First-principles data

Formula; Space group; Case; Theory; Remark; Result
clean W(110) vs. a-Si3N4 bearing 4.3 NH2/nm² and 4.3 NH/nm²; -; "initial uptake of dicarbonyl(methylcyclopentadienyl)(nitrosyl)molybdenum after the inhibitor acetylacetone (enol) (100 Pa; a full layer wherever it stays), precursor at 10 Pa"; transition-state theory on r²SCAN+rVV10 (no better than guessing on published processes); "this method missed its lab check on sticking probabilities; first steps on ideal surfaces, not a film's selectivity; one patch of a glass that a learned potential made; the slab has a lower form; this approach missed its lab check on selectivity; uptake on W(110) is rough"; "log10(R_W(110)/R_Si3N4) for uptake at 150 °C -0.3; log10(R_W(110)/R_Si3N4) for uptake at 250 °C -0.8; log10(R_W(110)/R_Si3N4) for uptake at 350 °C -1.2"
amorphous SiO2 with 4.1 OH per nm²; -; "reaction [C4H10O2Si]H* + MoCl5 → [C4H10O2Si]MoCl4* + HCl at a full inhibitor layer of butyltrihydroxysilane (bound by Si(nBu)(OH)3 + H* → SiC4H11O2* + H2O; 2.8 per nm²), 1.45 nm² cell, gas at 10 Pa"; transition-state theory on optB88-vdW//r²SCAN+rVV10; "not checked against measurements; an unconfirmed saddle; one patch of a glass that a learned potential made; the separated products may be too high; the slab has a lower form; with estimated vibrations"; "log10 of the site-normalized net reaction rate in s⁻¹ at 250 °C, with competing channels neglected 2.5; log10 of the site-normalized net reaction rate in s⁻¹ at 400 °C, with competing channels neglected 1.8; log10 of the site-normalized net reaction rate in s⁻¹ at 550 °C, with competing channels neglected 1.4"
In2 Li1 Pd1; Fm-3m; r2SCAN structure; r²SCAN; -; average Fermi velocity 12.2 ×10⁵ m/s
Si(111), with one Cl on each top Si atom; -; "etch step (*Si)SiCl3 + HCl(g) → *SiH + SiCl4(g) (HCl breaking the last Si-Si back bond; once the site has reacted with 2 HCl), 1.15 nm² cell"; HSE06-D3(BJ)//r²SCAN+rVV10; "not checked against measurements; includes the strain of a crowded layer"; "E_ads before reaction (negative = bound) -0.17 eV; ΔEr from isolated reactants to desorbed products -2.54 eV"
amorphous 1:3:6 indium-gallium-zinc oxide; -; "Ga atom (bonded to 4 O; 2.58 Å from the defect) at interstitial H (charge +1; as a hydroxyl; nearest metals Zn at 2.2 Å, Zn at 2.4 Å, Zn at 2.4 Å, Ga at 2.6 Å and Zn at 2.8 Å)"; r²SCAN; "not checked against measurements; a learned potential made the glass; includes a lasting rearrangement of the glass; without the cell's charged background, about 0.2 eV higher per unit of positive charge; with the core hole its sign may differ"; "initial-state gallium 1s core-electron binding energy minus its mean value in the film without defects -0.14 eV; initial-state ΔBE(Ga 1s) vs. the same atom without the defect 0.03 eV"
polar Pca2₁ HfO2 containing Sm on 12.5% of cation sites together with compensating O-site vacancies on 3.12% of O sites; -; stress-free, one quasi-random Hf28Sm4O62 cell, uniform polarization reversal with oxygen crossing the cation planes, through Pbcm; r²SCAN+rVV10; 4f levels left out; "saddle-point volume per cation site 33.66 Å^3; theoretical Eg (at the transition state) 3.7 eV"
dissociation of adsorbed CH2OH into HCHO* and H* on Al-terminated RuAl(100); -; -; harmonic transition-state theory on r²SCAN+rVV10//rev-vdW-DF2; the same calculation in rev-vdW-DF2 missed its lab check on barriers; "log₁₀ of the forward rate constant kf (s⁻¹) at 200 °C 7.7; log₁₀ of the forward rate constant kf (s⁻¹) at 300 °C 8.5; log₁₀ of the forward rate constant kf (s⁻¹) at 400 °C 9.1; log10 kb (s⁻¹ per site, unit coverages) at 300 °C 7.2"
4H-SiC(0001) slab whose top-layer Si atoms are each capped with a single H; -; "etch step (*C)SiH3 + H(g) → *C• + SiH4(g) (H• breaking the last Si-C back bond, from the Si side; once the site has reacted with 2 H2), 0.98 nm² cell"; RPBE//r²SCAN+rVV10; "not checked against measurements; on the hexagonally stacked one of this polytype's two terraces"; adsorption energy E_ads before reaction (negative = exothermic) 0.06 eV